First-principles data

At the r²SCAN level, the Hᵢ defect in LaAg₇Zn₅ (space group Imm2, #44) shows a binding energy for single-H insertion of -0.27 eV, a partial atomic volume of a single added H atom of 2.6 Å^3 and a net spin moment change of the simulation cell after inserting one hydrogen atom of 0.00 Bohr magnetons. According to r²SCAN, the Hᵢ defect in Mo₅TcGe₆Si₆ (space group P2/c, #13) has a binding energy for single-H insertion of -1.25 eV, a partial atomic volume of a single added H atom of 3.7 Å^3 and a net spin moment change of the simulation cell after inserting one hydrogen atom of 0.00 Bohr magnetons. At the r²SCAN level, interstitial H in Ca3In2Si3O12 (space group Ia-3d) shows a binding energy for single-H insertion of -2.62 eV, a partial atomic volume of a single added H atom of 11.7 Å^3 and a net spin moment change of the simulation cell after inserting one hydrogen atom of 1 Bohr magnetons. According to r²SCAN, the Hᵢ defect in MnPd₇ (space group Fm3̄m, #225) has a binding energy for single-H insertion of 0.07 eV, a partial atomic volume of a single added H atom of 2.5 Å^3, a net spin moment change of the simulation cell after inserting one hydrogen atom of -0.93 Bohr magnetons and a decrease in total magnetic moment on adding one H atom of 0.93 Bohr magnetons. At the r2SCAN+rVV10 level, the Hᵢ defect in ordered TaSb₀.₂₅As₀.₇₅ (space group Pmm2, #25) (remark: in a cell of 16 atoms) shows a binding energy for single-H insertion of 0.19 eV and a partial atomic volume of a single added H atom of 1.8 Å^3. At the r²SCAN level, the Hᵢ defect in ordered Ta₀.₈Nb₀.₂C (space group R3̄m, #166) shows a binding energy for single-H insertion of -1.00 eV, a partial atomic volume of a single added H atom of 2.2 Å^3 and a net spin moment change of the simulation cell after inserting one hydrogen atom of 0.00 Bohr magnetons. According to r²SCAN, the Hᵢ defect in SrPd₂As₂ (space group I4/mmm, #139) has a binding energy for single-H insertion of -0.87 eV, a partial atomic volume of a single added H atom of 4.7 Å^3 and a net spin moment change of the simulation cell after inserting one hydrogen atom of 0.00 Bohr magnetons. At the r²SCAN level, the Hᵢ defect in Li₆MgTe₄ (space group P4̄m2, #115) shows a binding energy for single-H insertion of -1.84 eV, a partial atomic volume of a single added H atom of 3.6 Å^3 and a net spin moment change of the simulation cell after inserting one hydrogen atom of 1 Bohr magnetons. According to r²SCAN, the Hᵢ defect in Ni₃Rh₂ (space group Immm, #71) (remark: in a cell of 20 atoms) has a binding energy for single-H insertion of -0.18 eV and a partial atomic volume of a single added H atom of 2.0 Å^3. At the r²SCAN level, interstitial H in Sc4Ti9C11 (space group R-3m) shows a binding energy for single-H insertion of 1.21 eV, a partial atomic volume of a single added H atom of -3.0 Å^3 and a net spin moment change of the simulation cell after inserting one hydrogen atom of 1.2 Bohr magnetons. At the r²SCAN level, the Hᵢ defect in Ca₆Cu₁₆Al₇ (space group Fm3̄m, #225) shows a binding energy for single-H insertion of 1.23 eV, a partial atomic volume of a single added H atom of -6.4 Å^3 and a net spin moment change of the simulation cell after inserting one hydrogen atom of 0.00 Bohr magnetons. According to r²SCAN, the Hᵢ defect in TaVC₂ (space group I4₁/amd, #141) (remark: in a cell of 16 atoms) has a binding energy for single-H insertion of -1.40 eV and a partial atomic volume of a single added H atom of 3.6 Å^3. According to r²SCAN, the Hᵢ defect in WN₂ (space group P6₄22, #181) (remark: may include the filling of a band) has a binding energy for single-H insertion of 0.10 eV. At the r²SCAN level, the Hᵢ defect in zincblende GaAs (space group F4̄3m, #216) shows a binding energy for single-H insertion of -2.05 eV and a partial atomic volume of a single added H atom of 19.5 Å^3. According to r²SCAN, the Hᵢ defect in ordered RhIn₀.₅Al₀.₅ (space group P4/mmm, #123) has a binding energy for single-H insertion of -0.75 eV, a partial atomic volume of a single added H atom of 4.4 Å^3 and a net spin moment change of the simulation cell after inserting one hydrogen atom of 0.00 Bohr magnetons. According to r2SCAN+rVV10, interstitial H in PdPtIn2 (space group Fm-3m) has a binding energy for single-H insertion of -0.80 eV, a partial atomic volume of a single added H atom of 5.5 Å^3 and a net spin moment change of the simulation cell after inserting one hydrogen atom of 0.00 Bohr magnetons.